Relaxed structures from a DFT study of Be on B's site at the coherent twin boundary on (111) in BP (F-43m); a rotation twin

They can include metastable forms, forms that only their symmetry keeps from distorting, and reference structures, such as a clean host or a free molecule. Many lattices were held, and may come from another functional. Learned potentials proposed many of the starting structures, and made any amorphous part.

A periodic cell with the fault and a point defect at one site (167 B, 1 Be and 168 P atoms, charge -1), relaxed in r2SCAN:
336
Lattice="9.6139 -5.5506 0 0 11.1011 0 0 0 36.678" pbc="T T T"
P 4.802 -2.772 1.931
P 8.01 -2.775 1.937
P 0 0.001 1.941
P 3.204 0.002 1.937
P 6.409 0.001 1.938
P 1.603 2.776 1.936
P 4.811 2.779 1.931
P 8.012 2.775 1.937
P -0.001 5.546 1.931
P 3.204 5.551 1.938
P 6.409 5.553 1.937
P 1.601 8.326 1.937
B 6.4 -3.694 2.58
B 1.603 -0.925 2.594
B 4.805 -0.923 2.589
B 8.011 -0.926 2.589
B 0 1.852 2.594
B 3.213 1.856 2.58
B 6.41 1.852 2.589
B 1.602 4.625 2.589
B 4.808 4.627 2.589
B 8.011 4.626 2.594
B -0.001 7.391 2.58
B 3.203 7.402 2.589
P 6.401 -3.696 4.537
P 9.613 1.843 4.537
P 3.211 1.855 4.537
P 1.599 -0.923 4.559
P 4.805 -0.923 4.554
P 8.01 -0.927 4.554
P -0.001 1.848 4.558
P 6.41 1.851 4.554
P 1.602 4.624 4.554
P 4.808 4.628 4.554
P 8.013 4.628 4.558
P 3.202 7.402 4.554
B 7.99 -4.613 5.193
B 3.203 -1.849 5.208
B 6.405 -1.848 5.204
B 1.623 0.938 5.194
B 4.809 0.928 5.204
B 8.011 0.922 5.204
B -0.001 3.699 5.208
B 3.207 3.702 5.204
B 6.41 3.702 5.208
B 1.601 6.473 5.204
B 4.804 6.479 5.204
B -0.001 9.227 5.193
P 7.95 -4.59 7.145
P 1.662 0.96 7.145
P -0.001 9.182 7.145
P 3.198 -1.846 7.172
P 6.399 -1.837 7.171
P 4.822 0.929 7.171
P 8.005 0.911 7.171
P -0.001 3.694 7.172
P 3.214 3.714 7.171
P 6.415 3.704 7.172
P 1.607 6.462 7.171
P 4.79 6.478 7.171
B 4.801 -2.772 7.819
B 7.987 -2.759 7.816
Be -0.001 0.001 7.828
B 3.229 0.013 7.816
B 6.408 0.001 7.818
B 8.01 2.748 7.816
B 1.625 2.791 7.816
B 4.811 2.779 7.819
B -0.001 5.545 7.819
B 3.204 5.552 7.818
B 6.384 5.564 7.816
B 1.603 8.299 7.816
P 4.805 -2.774 9.808
P 8.009 -2.781 9.808
P 3.2 0.005 9.807
P 6.409 0 9.808
P 1.604 2.77 9.808
P 4.808 2.776 9.808
P 8.017 2.776 9.808
P 0 5.549 9.808
P 3.204 5.551 9.808
P 6.413 5.556 9.807
P 1.596 8.327 9.807
P -0.001 0 9.89
B 8.007 -4.623 10.499
B 6.41 -1.851 10.469
B 3.202 -1.849 10.465
B 1.605 0.928 10.499
B 4.805 0.925 10.469
B 8.011 0.927 10.469
B -0.001 3.698 10.465
B 3.203 3.7 10.469
B 6.411 3.702 10.465
B 1.601 6.478 10.469
B 4.808 6.476 10.469
B -0.001 9.247 10.499
P 8 -4.619 12.444
P 6.407 -1.85 12.43
P 3.203 -1.849 12.426
P 1.613 0.932 12.444
P 4.807 0.927 12.43
P 8.012 0.924 12.43
P 0 3.699 12.427
P 3.206 3.701 12.43
P 6.41 3.702 12.427
P 1.601 6.475 12.43
P 4.806 6.478 12.43
P 0 9.239 12.444
B 6.403 -3.697 13.097
B 1.603 -0.925 13.089
B 4.806 -0.924 13.084
B 8.011 -0.926 13.084
B 0 1.851 13.089
B 3.21 1.854 13.097
B 6.41 1.851 13.084
B 1.602 4.625 13.084
B 4.807 4.627 13.084
B 8.011 4.625 13.089
B -0.001 7.395 13.097
B 3.203 7.402 13.084
P 1.603 -0.925 15.048
P 4.806 -0.925 15.046
P 8.011 -0.926 15.047
P 0 1.852 15.048
P 6.41 1.851 15.046
P 1.602 4.625 15.046
P 4.808 4.626 15.047
P 8.011 4.625 15.048
P 3.204 7.401 15.046
P 6.405 -3.698 15.053
P 3.209 1.853 15.053
P 0 7.396 15.053
B 4.804 -2.774 15.706
B 8.011 -2.775 15.704
B 0 0 15.702
B 3.205 0.001 15.704
B 6.409 0 15.701
B 1.603 2.776 15.704
B 4.809 2.777 15.706
B 8.012 2.775 15.704
B 0 5.548 15.706
B 3.204 5.551 15.702
B 6.409 5.551 15.704
B 1.602 8.325 15.704
P 4.805 -2.774 17.666
P 8.011 -2.775 17.665
P 0 0 17.663
P 3.205 0 17.665
P 6.409 0 17.663
P 1.603 2.776 17.665
P 4.809 2.776 17.666
P 8.012 2.775 17.665
P 0 5.549 17.666
P 3.205 5.551 17.663
P 6.409 5.551 17.665
P 1.602 8.326 17.665
B 8.012 -4.625 18.319
B 3.204 -1.85 18.321
B 6.409 -1.85 18.32
B 1.603 0.925 18.319
B 4.807 0.925 18.319
B 8.012 0.925 18.319
B 0 3.7 18.321
B 3.205 3.701 18.32
B 6.41 3.701 18.321
B 1.602 6.475 18.319
B 4.807 6.476 18.319
B 0 9.251 18.319
P 8.012 -4.625 20.28
P 3.205 -1.85 20.281
P 6.41 -1.85 20.28
P 1.603 0.925 20.28
P 4.808 0.925 20.28
P 8.012 0.925 20.28
P 0.001 3.7 20.281
P 3.205 3.701 20.28
P 6.41 3.701 20.281
P 1.603 6.476 20.28
P 4.807 6.476 20.28
P 0 9.251 20.28
B 6.41 -3.7 20.935
B 1.603 -0.925 20.936
B 4.807 -0.925 20.935
B 8.012 -0.925 20.935
B 0 1.85 20.936
B 3.205 1.851 20.935
B 6.41 1.85 20.935
B 1.603 4.626 20.935
B 4.807 4.626 20.935
B 8.012 4.626 20.936
B 0 7.401 20.935
B 3.205 7.401 20.935
P 6.41 -3.7 22.896
P 1.603 -0.925 22.896
P 4.808 -0.925 22.896
P 8.012 -0.925 22.896
P 0.001 1.85 22.896
P 3.205 1.851 22.896
P 6.41 1.851 22.896
P 1.603 4.626 22.896
P 4.808 4.626 22.896
P 8.012 4.626 22.896
P 0.001 7.401 22.896
P 3.205 7.401 22.896
B 4.808 -2.775 23.55
B 8.012 -2.775 23.551
B 0.001 0 23.551
B 3.205 0 23.551
B 6.41 0 23.551
B 1.603 2.776 23.55
B 4.807 2.776 23.551
B 8.012 2.776 23.551
B 0.001 5.551 23.55
B 3.205 5.551 23.551
B 6.41 5.551 23.551
B 1.603 8.326 23.551
P 4.808 -2.775 25.51
P 8.012 -2.775 25.51
P 0.001 0 25.511
P 3.206 0 25.51
P 6.41 0 25.51
P 1.603 2.776 25.51
P 4.808 2.776 25.51
P 8.012 2.776 25.51
P 0.001 5.551 25.51
P 3.205 5.551 25.51
P 6.41 5.551 25.51
P 1.603 8.326 25.51
B 8.012 -4.625 26.166
B 3.205 -1.85 26.166
B 6.41 -1.85 26.166
B 1.603 0.926 26.166
B 4.808 0.926 26.166
B 8.012 0.926 26.166
B 0.001 3.701 26.166
B 3.205 3.701 26.166
B 6.41 3.701 26.166
B 1.603 6.476 26.166
B 4.808 6.476 26.166
B 0.001 9.251 26.166
P 8.012 -4.625 28.151
P 3.205 -1.85 28.151
P 6.41 -1.85 28.151
P 1.603 0.926 28.15
P 4.807 0.926 28.151
P 8.012 0.926 28.15
P 0.001 3.701 28.151
P 3.205 3.701 28.151
P 6.41 3.701 28.151
P 1.603 6.476 28.15
P 4.808 6.476 28.15
P 0.001 9.251 28.15
B 4.808 -2.775 28.81
B 8.012 -2.775 28.81
B 0.001 0.001 28.809
B 3.205 0.001 28.81
B 6.41 0.001 28.809
B 1.603 2.776 28.81
B 4.808 2.776 28.81
B 8.012 2.776 28.81
B 0.001 5.551 28.81
B 3.205 5.551 28.809
B 6.41 5.551 28.81
B 1.603 8.326 28.81
P 4.807 -2.775 30.768
P 8.012 -2.775 30.768
P 0 0.001 30.768
P 3.205 0.001 30.768
P 6.41 0.001 30.768
P 1.603 2.776 30.768
P 4.807 2.776 30.769
P 8.012 2.776 30.768
P 0 5.551 30.768
P 3.205 5.551 30.768
P 6.41 5.551 30.768
P 1.603 8.326 30.768
B 6.41 -3.7 31.422
B 1.602 -0.924 31.421
B 4.807 -0.924 31.422
B 8.012 -0.924 31.422
B 0 1.85 31.421
B 3.205 1.851 31.422
B 6.41 1.851 31.422
B 1.603 4.626 31.422
B 4.807 4.626 31.422
B 8.012 4.626 31.421
B 0.001 7.401 31.422
B 3.205 7.401 31.422
P 6.409 -3.7 33.384
P 1.602 -0.924 33.383
P 4.807 -0.924 33.383
P 8.011 -0.924 33.383
P 0 1.85 33.383
P 3.204 1.851 33.384
P 6.409 1.851 33.383
P 1.602 4.626 33.383
P 4.807 4.626 33.383
P 8.012 4.626 33.383
P 0 7.401 33.384
P 3.205 7.401 33.383
B 8.012 -4.625 34.037
B 3.204 -1.849 34.035
B 6.409 -1.849 34.037
B 1.602 0.926 34.037
B 4.807 0.926 34.037
B 8.012 0.926 34.037
B 0 3.7 34.035
B 3.205 3.701 34.037
B 6.41 3.702 34.035
B 1.603 6.476 34.037
B 4.807 6.476 34.037
B 0 9.252 34.037
P 8.011 -4.625 36
P 3.203 -1.849 35.996
P 6.408 -1.849 35.999
P 1.602 0.926 36
P 4.807 0.926 35.999
P 8.011 0.925 35.999
P 0 3.7 35.997
P 3.205 3.701 35.999
P 6.41 3.702 35.997
P 1.602 6.476 35.999
P 4.806 6.477 35.999
P 0 9.252 36
B 4.803 -2.773 36.648
B 4.81 2.778 36.648
B 0 5.548 36.648
B 8.011 -2.775 36.652
B 0 0.001 36.655
B 3.204 0.001 36.652
B 6.409 0.001 36.652
B 1.602 2.776 36.652
B 8.011 2.776 36.652
B 3.204 5.551 36.653
B 6.409 5.551 36.652
B 1.602 8.326 36.652

A periodic cell with the fault and a point defect at one site (167 B, 1 Be and 168 P atoms, charge -1), relaxed in r2SCAN:
336
Lattice="9.6139 -5.5506 0 0 11.1011 0 0 0 36.678" pbc="T T T"
P 4.806 -2.775 1.936
P 8.011 -2.775 1.937
P 0 0 1.939
P 3.204 0 1.939
P 6.409 0 1.936
P 1.602 2.775 1.939
P 4.807 2.775 1.937
P 8.012 2.775 1.936
P 0 5.55 1.936
P 3.205 5.55 1.936
P 6.41 5.551 1.936
P 1.602 8.326 1.937
B 6.408 -3.7 2.588
B 1.602 -0.925 2.592
B 4.807 -0.925 2.59
B 8.01 -0.924 2.588
B 0 1.85 2.592
B 3.205 1.85 2.592
B 6.411 1.851 2.589
B 1.603 4.626 2.59
B 4.809 4.626 2.588
B 8.012 4.625 2.59
B 0 7.399 2.588
B 3.205 7.399 2.588
P 6.408 -3.7 4.55
P 1.602 -0.925 4.556
P 4.807 -0.925 4.552
P 8.01 -0.924 4.55
P 0 1.85 4.556
P 3.204 1.85 4.556
P 6.41 1.851 4.55
P 1.602 4.626 4.552
P 4.809 4.626 4.55
P 8.011 4.625 4.553
P 0 7.399 4.55
P 3.204 7.399 4.55
B 8.007 -4.624 5.202
B 6.409 -1.85 5.206
B 9.61 -1.847 5.202
B 1.602 0.925 5.215
B 4.811 0.927 5.202
B 8.012 0.925 5.204
B 3.208 3.703 5.202
B 6.41 3.7 5.206
B 1.602 6.475 5.206
B 4.807 6.475 5.204
B -0.001 9.246 5.202
B 3.205 9.246 5.202
P 3.209 -1.852 7.161
P 6.412 -1.852 7.17
P 1.602 0.925 7.179
P 4.811 0.923 7.161
P 8.012 0.925 7.167
P 0 3.705 7.161
P 3.205 3.705 7.161
P 6.407 3.699 7.17
P 9.61 3.698 7.161
P 1.602 6.478 7.17
P 4.807 6.475 7.167
P 8.008 6.473 7.161
B 8.015 -2.777 7.82
B 3.223 -0.011 7.809
B 6.413 -0.001 7.823
B 9.613 0.004 7.823
B 1.602 2.797 7.809
B 4.804 2.773 7.82
B 8.009 2.772 7.823
B 6.405 5.55 7.823
B 9.596 5.54 7.809
B 3.206 5.554 7.823
B 1.603 8.33 7.82
B 4.809 8.322 7.824
P 8.017 -2.779 9.809
P 3.269 -0.037 9.782
P 6.427 -0.001 9.813
P 9.606 0.016 9.813
P 4.801 2.772 9.809
P 8.002 2.761 9.813
P 1.602 2.851 9.781
P 6.391 5.55 9.813
P 9.55 5.513 9.782
P 3.213 5.567 9.813
P 1.602 8.333 9.809
P 4.816 8.312 9.813
B 6.414 -1.853 10.463
B 9.611 -1.823 10.458
Be 1.602 0.926 10.463
B 4.831 0.914 10.458
B 8.012 0.925 10.466
B 3.207 3.728 10.458
B 6.404 3.697 10.462
B 9.592 3.685 10.458
B 1.602 6.482 10.463
B 4.807 6.476 10.466
B 7.987 6.464 10.458
B 3.226 9.235 10.459
P 8.015 -4.625 12.425
P 6.412 -1.852 12.426
P 3.203 -1.847 12.425
P 4.804 0.925 12.425
P 8.011 0.925 12.428
P 0.002 3.698 12.425
P 3.203 3.698 12.425
P 6.407 3.699 12.426
P 1.602 6.479 12.426
P 4.807 6.476 12.428
P 0.002 9.254 12.424
P 1.602 0.925 12.502
B 6.412 -3.703 13.082
B 9.61 -3.698 13.108
B 4.808 -0.925 13.079
B 8.014 -0.926 13.082
B 6.407 1.849 13.082
B 3.208 1.853 13.108
B 1.602 4.627 13.08
B 4.804 4.624 13.082
B 8.011 4.625 13.08
B -0.001 7.404 13.082
B 3.205 7.404 13.082
B 1.602 10.172 13.108
P 6.409 -3.699 15.046
P 4.807 -0.924 15.043
P 8.011 -0.925 15.046
P 6.409 1.852 15.046
P 1.602 4.626 15.043
P 4.807 4.625 15.046
P 8.012 4.626 15.043
P 0.001 7.401 15.046
P 3.204 7.401 15.046
P 9.603 -3.693 15.057
P 3.216 1.857 15.057
P 1.602 10.164 15.057
B 4.806 -2.775 15.7
B 8.006 -2.772 15.713
B -0.001 0 15.703
B 3.205 0 15.703
B 6.409 0.001 15.7
B 1.602 2.777 15.703
B 4.812 2.779 15.713
B 8.012 2.776 15.7
B 0 5.551 15.701
B 3.205 5.551 15.701
B 6.409 5.551 15.7
B 1.602 8.321 15.713
P 4.806 -2.774 17.663
P 8.007 -2.772 17.669
P -0.001 0 17.663
P 3.205 0 17.663
P 6.409 0.001 17.663
P 1.602 2.777 17.663
P 4.811 2.778 17.669
P 8.012 2.776 17.663
P 0 5.551 17.663
P 3.204 5.551 17.663
P 6.41 5.551 17.663
P 1.602 8.322 17.669
B 8.011 -4.625 18.32
B 3.204 -1.85 18.32
B 6.406 -1.848 18.323
B 9.613 -1.849 18.32
B 1.602 0.926 18.318
B 4.807 0.926 18.32
B 8.011 0.926 18.318
B 3.205 3.701 18.32
B 6.411 3.702 18.323
B 1.602 6.474 18.323
B 4.807 6.476 18.318
B 0 9.251 18.32
P 8.011 -4.625 20.281
P 3.204 -1.85 20.281
P 6.407 -1.848 20.282
P 1.602 0.926 20.279
P 4.807 0.926 20.281
P 8.011 0.926 20.28
P -0.001 3.701 20.281
P 3.204 3.701 20.281
P 6.41 3.702 20.282
P 1.602 6.475 20.282
P 4.807 6.476 20.28
P -0.001 9.252 20.281
B 6.408 -3.699 20.936
B 1.602 -0.924 20.935
B 4.806 -0.924 20.937
B 8.01 -0.924 20.936
B 0 1.851 20.935
B 3.204 1.851 20.935
B 6.409 1.851 20.936
B 1.602 4.625 20.937
B 4.807 4.626 20.936
B 8.012 4.627 20.937
B -0.001 7.401 20.936
B 3.204 7.401 20.936
P 6.409 -3.699 22.896
P 1.602 -0.924 22.896
P 4.806 -0.924 22.897
P 8.011 -0.924 22.897
P 0 1.851 22.896
P 3.204 1.851 22.896
P 6.409 1.851 22.897
P 1.602 4.626 22.897
P 4.807 4.627 22.897
P 8.011 4.627 22.897
P -0.001 7.402 22.896
P 3.204 7.402 22.897
B 4.806 -2.774 23.552
B 8.011 -2.774 23.551
B 0 0.001 23.552
B 3.204 0.001 23.552
B 6.408 0.001 23.552
B 1.602 2.776 23.552
B 4.806 2.776 23.551
B 8.011 2.776 23.552
B -0.001 5.551 23.551
B 3.204 5.551 23.552
B 6.409 5.552 23.552
B 1.602 8.327 23.551
P 4.806 -2.774 25.511
P 8.011 -2.774 25.511
P 0 0.001 25.511
P 3.204 0.001 25.511
P 6.409 0.001 25.511
P 1.602 2.776 25.511
P 4.806 2.776 25.511
P 8.011 2.776 25.511
P -0.001 5.551 25.511
P 3.204 5.552 25.511
P 6.409 5.552 25.511
P 1.602 8.327 25.511
B 8.011 -4.625 26.167
B 3.204 -1.849 26.167
B 6.409 -1.849 26.167
B 1.602 0.926 26.167
B 4.806 0.926 26.167
B 8.011 0.926 26.167
B -0.001 3.701 26.167
B 3.204 3.701 26.167
B 6.409 3.701 26.167
B 1.602 6.477 26.167
B 4.806 6.477 26.167
B -0.001 9.252 26.167
P 8.011 -4.625 28.152
P 3.204 -1.849 28.151
P 6.409 -1.849 28.152
P 1.602 0.926 28.152
P 4.806 0.926 28.152
P 8.011 0.926 28.152
P -0.001 3.701 28.151
P 3.204 3.701 28.152
P 6.409 3.701 28.151
P 1.602 6.476 28.152
P 4.806 6.476 28.152
P -0.001 9.252 28.152
B 4.806 -2.774 28.811
B 8.011 -2.774 28.811
B 0 0.001 28.811
B 3.204 0.001 28.811
B 6.409 0.001 28.811
B 1.602 2.776 28.811
B 4.807 2.776 28.811
B 8.011 2.776 28.811
B 0 5.551 28.811
B 3.204 5.551 28.811
B 6.409 5.551 28.811
B 1.602 8.327 28.811
P 4.806 -2.775 30.769
P 8.011 -2.775 30.769
P -0.001 0 30.769
P 3.204 0 30.769
P 6.409 0 30.769
P 1.602 2.776 30.769
P 4.806 2.776 30.769
P 8.011 2.776 30.769
P -0.001 5.551 30.769
P 3.204 5.551 30.769
P 6.409 5.551 30.769
P 1.602 8.326 30.769
B 6.409 -3.7 31.423
B 1.602 -0.925 31.423
B 4.806 -0.925 31.423
B 8.011 -0.925 31.423
B 0 1.851 31.423
B 3.204 1.851 31.423
B 6.409 1.851 31.423
B 1.602 4.626 31.423
B 4.807 4.626 31.423
B 8.011 4.626 31.423
B 0 7.401 31.423
B 3.204 7.401 31.423
P 6.409 -3.7 33.384
P 1.602 -0.925 33.384
P 4.807 -0.925 33.384
P 8.011 -0.925 33.384
P 0 1.85 33.384
P 3.204 1.85 33.384
P 6.409 1.85 33.384
P 1.602 4.626 33.384
P 4.807 4.626 33.384
P 8.011 4.626 33.384
P 0 7.401 33.384
P 3.204 7.401 33.384
B 8.012 -4.625 34.038
B 6.409 -1.85 34.038
B 3.204 -1.85 34.038
B 1.602 0.925 34.038
B 4.807 0.925 34.038
B 8.011 0.925 34.038
B 0 3.7 34.038
B 3.204 3.7 34.038
B 6.409 3.7 34.038
B 1.602 6.476 34.038
B 4.807 6.476 34.038
B 0 9.251 34.038
P 8.012 -4.626 36
P 3.204 -1.85 36
P 6.409 -1.85 36
P 1.602 0.925 36
P 4.807 0.925 36
P 8.012 0.925 35.999
P 0 3.7 36
P 3.205 3.7 36
P 6.409 3.7 36
P 1.602 6.475 36
P 4.807 6.476 35.999
P 0 9.251 36
B 4.807 -2.775 36.652
B 8.012 -2.775 36.653
B 0 0 36.654
B 3.205 0 36.654
B 6.409 0 36.652
B 1.603 2.775 36.654
B 4.807 2.775 36.653
B 8.012 2.775 36.652
B 0 5.55 36.652
B 3.205 5.55 36.652
B 6.41 5.551 36.652
B 1.602 8.326 36.653

A periodic cell with the fault and a point defect at one site (167 B, 1 Be and 168 P atoms, charge -1), relaxed in r2SCAN:
336
Lattice="9.6139 -5.5506 0 0 11.1011 0 0 0 36.678" pbc="T T T"
P 8.005 -2.772 1.919
P 0.003 0 1.941
P 3.203 0 1.941
P 6.408 0 1.936
P 1.603 2.771 1.941
P 4.815 2.778 1.919
P 8.014 2.775 1.936
P 0 5.548 1.937
P 3.206 5.548 1.937
P 6.411 5.551 1.937
P 1.603 8.316 1.919
P 4.806 8.325 1.936
B 6.408 -3.7 2.587
B 9.593 -3.689 2.575
B 4.806 -0.926 2.59
B 8.009 -0.926 2.587
B 3.227 1.861 2.575
B 6.412 1.851 2.587
B 1.603 4.622 2.59
B 4.811 4.625 2.587
B 8.013 4.625 2.59
B 0.001 7.396 2.587
B 3.205 7.397 2.587
B 1.603 10.15 2.575
P 9.552 -3.667 4.527
P 3.267 1.883 4.527
P 1.603 10.103 4.527
P 4.803 -0.924 4.556
P 8.003 -0.915 4.555
P 6.425 1.85 4.555
P 9.608 1.834 4.555
P 1.603 4.617 4.555
P 4.817 4.636 4.555
P 8.017 4.626 4.555
P 3.211 7.385 4.556
P 6.394 7.401 4.555
B 6.406 -1.85 5.203
B 9.593 -1.838 5.198
Be 1.603 0.923 5.198
B 4.832 0.934 5.199
B 8.013 0.923 5.201
B 3.227 3.713 5.198
B 6.415 3.701 5.203
B 9.612 3.672 5.199
B 1.603 6.468 5.203
B 4.808 6.474 5.201
B 7.988 6.485 5.198
B 3.208 9.223 5.199
P 8.016 -4.627 7.167
P 6.408 -1.852 7.168
P 3.203 -1.849 7.167
P 1.603 0.922 7.234
P 4.804 0.923 7.167
P 8.012 0.923 7.166
P 0.002 3.694 7.167
P 3.204 3.694 7.167
P 6.412 3.699 7.168
P 1.603 6.471 7.168
P 4.808 6.473 7.166
P 0.003 9.252 7.167
B 8.012 -2.777 7.824
B 3.207 -0.003 7.85
B 6.408 0 7.823
B 1.603 2.774 7.85
B 4.808 2.773 7.824
B 8.016 2.774 7.823
B 0 5.545 7.823
B 3.207 5.545 7.823
B 6.412 5.551 7.823
B 1.603 8.323 7.824
B 4.804 8.324 7.823
B 0 11.098 7.85
P 8.014 -2.778 9.812
P 3.213 -0.006 9.826
P 6.41 -0.002 9.811
P 1.603 2.783 9.825
P 4.806 2.773 9.811
P 8.012 2.773 9.811
P 0 5.549 9.811
P 3.206 5.549 9.81
P 6.41 5.549 9.811
P 9.607 5.544 9.826
P 1.603 8.325 9.812
P 4.808 8.324 9.811
B 6.411 -1.853 10.471
B 1.603 0.923 10.477
B 4.811 0.924 10.479
B 8.012 0.924 10.472
B -0.001 3.701 10.48
B 3.207 3.701 10.48
B 6.409 3.698 10.471
B 1.603 6.474 10.471
B 4.808 6.474 10.472
B 8.009 6.474 10.479
B -0.001 9.246 10.479
B 3.207 9.246 10.479
P 8.009 -4.625 12.435
P 6.409 -1.851 12.431
P 9.612 -1.849 12.435
P 1.603 0.924 12.433
P 4.81 0.926 12.435
P 8.012 0.924 12.432
P 3.207 3.701 12.435
P 6.41 3.7 12.431
P 1.603 6.474 12.431
P 4.807 6.475 12.431
P 0 9.247 12.435
P 3.205 9.247 12.434
B 6.408 -3.7 13.089
B 4.807 -0.926 13.088
B 8.01 -0.925 13.089
B 0 1.85 13.088
B 3.205 1.85 13.088
B 6.411 1.85 13.089
B 1.603 4.625 13.088
B 4.809 4.626 13.089
B 8.012 4.625 13.088
B 0.001 7.399 13.089
B 3.205 7.399 13.089
B 1.603 10.175 13.088
P 6.408 -3.699 15.049
P 1.602 -0.924 15.048
P 4.807 -0.924 15.048
P 8.01 -0.924 15.049
P 0 1.851 15.048
P 3.205 1.851 15.048
P 6.41 1.852 15.049
P 1.602 4.626 15.048
P 4.808 4.627 15.049
P 8.011 4.626 15.048
P 0 7.401 15.049
P 3.204 7.4 15.049
B 4.806 -2.774 15.704
B 8.011 -2.774 15.703
B 0 0.001 15.703
B 3.204 0.001 15.703
B 6.409 0.001 15.704
B 1.602 2.776 15.704
B 4.807 2.776 15.704
B 8.012 2.776 15.704
B -0.001 5.551 15.704
B 3.204 5.551 15.704
B 6.409 5.552 15.704
B 1.602 8.326 15.704
P 4.806 -2.773 17.664
P 8.011 -2.773 17.664
P -0.001 0.002 17.664
P 3.204 0.002 17.664
P 6.408 0.002 17.664
P 1.602 2.777 17.664
P 4.806 2.778 17.664
P 8.011 2.778 17.664
P -0.001 5.552 17.664
P 3.204 5.552 17.665
P 6.409 5.553 17.664
P 1.602 8.328 17.664
B 8.011 -4.623 18.319
B 3.204 -1.848 18.319
B 6.408 -1.848 18.319
B 9.613 -1.848 18.319
B 1.601 0.927 18.319
B 4.806 0.928 18.319
B 8.011 0.927 18.319
B 3.204 3.703 18.319
B 6.408 3.703 18.319
B 1.601 6.478 18.319
B 4.806 6.478 18.319
B -0.001 9.253 18.319
P 8.011 -4.622 20.28
P 3.204 -1.847 20.28
P 6.408 -1.847 20.28
P 9.613 -1.847 20.28
P 1.601 0.928 20.28
P 4.806 0.928 20.28
P 8.011 0.928 20.28
P 3.204 3.703 20.28
P 6.408 3.703 20.28
P 1.601 6.479 20.28
P 4.806 6.479 20.28
P -0.001 9.254 20.28
B 6.408 -3.697 20.934
B 9.613 -3.697 20.935
B 1.601 -0.922 20.935
B 4.806 -0.922 20.934
B 8.01 -0.922 20.935
B 3.203 1.853 20.935
B 6.408 1.853 20.935
B 9.613 1.853 20.935
B 1.601 4.628 20.934
B 4.806 4.629 20.935
B 8.011 4.629 20.934
B 3.203 7.404 20.934
P 6.408 -3.698 22.895
P 1.602 -0.922 22.896
P 4.806 -0.922 22.895
P 8.011 -0.922 22.896
P -0.001 1.853 22.895
P 3.204 1.853 22.896
P 6.408 1.853 22.895
P 1.601 4.629 22.895
P 4.806 4.629 22.896
P 8.011 4.628 22.895
P -0.001 7.404 22.896
P 3.204 7.404 22.895
B 9.613 -5.548 23.549
B 4.806 -2.772 23.55
B 8.01 -2.772 23.549
B 3.204 0.003 23.55
B 6.408 0.003 23.549
B 9.613 0.003 23.55
B 1.601 2.779 23.549
B 4.806 2.778 23.549
B 8.01 2.778 23.55
B 3.203 5.554 23.549
B 6.408 5.554 23.55
B 1.601 8.329 23.549
P 4.806 -2.773 25.51
P 8.011 -2.773 25.509
P 0 0.003 25.509
P 3.204 0.003 25.51
P 6.409 0.003 25.509
P 1.602 2.778 25.509
P 4.806 2.778 25.509
P 8.011 2.778 25.51
P 0 5.553 25.51
P 3.204 5.553 25.509
P 6.409 5.553 25.51
P 1.602 8.329 25.509
B 8.011 -4.623 26.164
B 3.204 -1.848 26.165
B 6.409 -1.848 26.165
B 1.601 0.928 26.164
B 4.806 0.928 26.164
B 8.011 0.928 26.165
B -0.001 3.703 26.165
B 3.204 3.703 26.164
B 6.408 3.703 26.164
B 1.602 6.479 26.165
B 4.806 6.478 26.165
B -0.001 9.254 26.165
P 8.011 -4.624 28.149
P 3.204 -1.848 28.149
P 6.409 -1.848 28.149
P 1.602 0.927 28.149
P 4.806 0.927 28.149
P 8.011 0.927 28.149
P 0 3.702 28.149
P 3.204 3.702 28.149
P 6.409 3.702 28.149
P 1.602 6.477 28.149
P 4.807 6.478 28.149
P 0 9.253 28.149
B 4.807 -2.773 28.808
B 8.011 -2.773 28.808
B 0 0.002 28.807
B 3.204 0.002 28.808
B 6.409 0.002 28.808
B 1.602 2.777 28.807
B 4.807 2.777 28.808
B 8.011 2.777 28.808
B -0.001 5.552 28.808
B 3.204 5.552 28.808
B 6.409 5.552 28.808
B 1.602 8.328 28.808
P 4.807 -2.774 30.767
P 8.011 -2.774 30.767
P 0 0.001 30.766
P 3.204 0.001 30.767
P 6.409 0.001 30.767
P 1.602 2.775 30.766
P 4.807 2.776 30.767
P 8.012 2.776 30.767
P 0 5.551 30.767
P 3.205 5.551 30.767
P 6.409 5.552 30.767
P 1.602 8.326 30.767
B 6.409 -3.699 31.42
B 1.602 -0.924 31.42
B 4.806 -0.924 31.419
B 8.011 -0.924 31.42
B 0 1.851 31.42
B 3.205 1.851 31.42
B 6.41 1.851 31.42
B 1.602 4.625 31.418
B 4.807 4.627 31.42
B 8.012 4.627 31.419
B 0 7.401 31.42
B 3.205 7.401 31.42
P 6.409 -3.7 33.382
P 1.602 -0.925 33.382
P 4.806 -0.924 33.38
P 8.011 -0.925 33.382
P 0.001 1.85 33.383
P 3.205 1.85 33.383
P 6.41 1.85 33.382
P 1.603 4.624 33.379
P 4.808 4.625 33.382
P 8.013 4.626 33.38
P 0.001 7.4 33.382
P 3.205 7.4 33.382
B 8.012 -4.626 34.034
B 3.205 -1.85 34.034
B 6.407 -1.849 34.031
B 1.603 0.925 34.037
B 4.807 0.925 34.034
B 8.012 0.925 34.035
B 0.001 3.7 34.034
B 3.205 3.7 34.035
B 6.413 3.702 34.031
B 1.603 6.472 34.031
B 4.807 6.475 34.035
B 0 9.251 34.034
P 8.012 -4.625 35.997
P 6.405 -1.849 35.992
P 1.603 0.925 36.001
P 4.807 0.926 35.997
P 8.012 0.924 35.998
P -0.001 3.699 35.997
P 3.206 3.699 35.997
P 6.414 3.702 35.992
P 1.603 6.47 35.992
P 4.807 6.475 35.998
P 0.001 9.25 35.997
P 3.204 9.25 35.997
B 4.806 -2.776 36.65
B 8.003 -2.771 36.64
B 6.409 0 36.65
B 4.816 2.779 36.64
B 8.014 2.775 36.65
B 0 5.548 36.65
B 6.411 5.551 36.65
B 1.603 8.315 36.64
B 3.206 -0.001 36.654
B 1.603 2.775 36.654
B 3.206 5.548 36.65
B 0 11.1 36.654
